Computed values

According to transition-state theory on r²SCAN+rVV10 (no better than guessing on published processes), the initial uptake of (diisopropylamino)silane with no inhibitor on bare Mo(110) versus amorphous SiO2 with 4.1 OH per nm² (precursor at 10 Pa) (remark: this method missed its lab check on sticking probabilities; first steps on ideal surfaces, not a film's selectivity; one patch of a glass that a learned potential made; the reference surface relaxed to a lower form; the slab has a lower form; this approach missed its lab check on selectivity; uptake on Mo(110) may be too high) has a log10 of the ratio of the uptake rate on Mo(110) to that on SiO2 at 150 °C of 0.0, a log10 of the ratio of the uptake rate on Mo(110) to that on SiO2 at 250 °C of 0.4 and a log10 of the ratio of the uptake rate on Mo(110) to that on SiO2 at 350 °C of 1.2.